ordered ZrGe0.5Si0.5O4 (I-4, No. 82), uniaxial strain ε = -3.6% along [001] by PBEsol -> cell parameter a 4.850 Å, lattice constant c 10.12 Å, crystal density 5.733 g/cm^3, average nearest-neighbor distance 1.789 Å, minimum first-shell distance around Ge 1.769 Å, longest Ge bond length in the first coordination shell 1.769 Å